{"compound": "reaction Al(CH3CH(CH2)CH3)2(hfac)* → Al(CH3CH(CH2)CH3)2* + hfac* on Al/Cu-terminated η2-CuAl(001) (axes b < c < a)", "system": "hfac: hexafluoroacetylacetonate", "method": "rev-vdW-DF2", "remark": "this method missed its lab check; only an estimate, as no saddle converged", "activation energy from the adsorbed reactant [eV]": 1.28, "apparent activation energy relative to the gas-phase reactant [eV]": -1.74}
{"compound": "formation of cyclo[C(CH2CH3)(Si)CHCHCHCH]* and H* from cyclo[C(CH2CH3)(SiH)CHCHCHCH]* on the CoSi2(110) facet with Co/Si termination", "method": "optB88-vdW//rev-vdW-DF2", "remark": "the same calculation in rev-vdW-DF2 missed its lab check", "activation energy from the adsorbed reactant [eV]": 0.62}
{"compound": "MoF5(ads) → MoF4(ads) + F(ads) on MoSi2(112) (tetragonal, Si termination, Cl precoverage 6.5 nm⁻²)", "system": "in-plane cell area 1.24 nm²", "method": "r2SCAN+rVV10//rev-vdW-DF2", "remark": "the same calculation in rev-vdW-DF2 missed its lab check on clean surfaces' barriers; the surface itself rearranges; the layer rearranges into a higher form than its reference, and a lower one may exist; may include a further rebuilding of the surface", "activation energy from the adsorbed reactant [eV]": 0.54, "apparent activation energy relative to the gas-phase reactant [eV]": -1.09}
{"compound": "dissociation of adsorbed HCOOH into adsorbed COOH and H on O-precovered Ru(0001) (9.8 O atoms per nm²)", "system": "in-plane cell area 1.02 nm²", "method": "optB88-vdW//rev-vdW-DF2", "remark": "the same calculation in rev-vdW-DF2 missed its lab check on clean surfaces' barriers; the barrier may be too high, as the path starts above the reactants' lowest state", "activation energy from the adsorbed reactant [eV]": 1.15, "reverse reaction barrier with respect to separately adsorbed products [eV]": 0.86, "transition-state destabilization relative to the clean surface, both energies referenced to the gas (positive = less stable) [eV]": 0.70}